1. Ag_i in amorphous Ni<sub>50</sub>Ta<sub>50</sub>, initially placed in the largest voids and relaxed, averaged over sites: PBEsol on r²SCAN geometries (remark: not checked against measurements; a learned potential made the glass) incorporation energy with respect to bulk Ag 1.44 eV, transition-state solution energy for the easiest hop, relative to bulk silver 3.35 eV